First-principles data

MS2 run on AlGa₂P₃ (0 1 0) surface (Imm2), 17.5-Å-thick slab finished: valence band maximum below the vacuum level = 5.78 eV
PBEsol run on ZrO₂ (P4₂/nmc) finished: theoretical E_gap = 3.96 eV [measured: band gap 5.8 eV (tetragonal)]
GFN1-xTB (tight binding) run on Si2CGe (Pmm2) finished: density of electronic states g(E) within roughly 0.4 eV on either side of the Fermi level = 0.135 states/eV per atom
LDA (VWN) run on 3R-TaS₂, isolated sheet, 3L finished: density of electronic states g(E) within roughly 0.2 eV on either side of the Fermi level = 0.741 states/eV per atom
PBE run on Pt₃Se₂S₄, isolated sheet finished: conduction band minimum below the vacuum level = 4.48 eV
PBEsol run on Ga₄AgCuLi₂S₈ (Amm2) finished: formation energy = -0.78 eV atom⁻¹
PBE run on Si₂GeSn (R3m) finished: formation energy = 0.13 eV atom⁻¹
PBE run on InSc₂Y₂N₅ (I4/mmm) (remark: doubtful: it includes the strain energy of another functional's geometry) finished: formation energy = -1.37 eV atom⁻¹
PBE run on TaNbMo2S8, sheet finished: workfunction = 5.99 eV
PBE+D3(BJ) run on SnGeS₄ (P2/m) finished: m_e* = 0.52 m₀
PBE run on PbSnCa₆O₂ (Fm3̄m) (remark: doubtful) finished: Voigt–Reuss–Hill shear modulus = 43.30 GPa, VRH-averaged elastic modulus E = 102.0 GPa, VRH Poisson's ratio = 0.178, polycrystalline longitudinal elastic wave velocity v_l = 5.050 km s⁻¹, transverse sound velocity v_t of the polycrystalline aggregate = 3.160 km s⁻¹, Debye temperature from elastic constants = 364.8 K
PBE+D3 run on GeP, Si_{P} (site 1 of 3) in a sheet, 1-in-18 replacement (remark: doubtful: it includes the strain energy of another functional's geometry) finished: substitution energy E_sub = 1.53 eV
PBEsol run on TiH₂, slab model of the (111) surface, thickness ≈ 8 Å, I substituted for the outermost H finished: density of electronic states g(E) within roughly 0.2 eV on either side of the Fermi level = 0.472 states/eV per atom
PBEsol run on hexagonal GaN (101̄0) surface, 5.5-Å-thick slab finished: valence band maximum below the vacuum level = 5.78 eV [measured: GaN (P63mc): ionisation energy 7.5 eV (p-type; sum of electron affinity and band gap)]
r2SCAN run on Li2IrGa (F-43m) finished: density of electronic states g(E) within roughly 0.2 eV on either side of the Fermi level = 0.272 states/eV per atom, mean carrier speed at the Fermi energy = 8.834 10⁵ m/s
SCAN run on marcasite FeTe₂, Bi_{Te}, 1-in-16 replacement finished: density of electronic states g(E) within roughly 0.4 eV on either side of the Fermi level = 0.245 states/eV per atom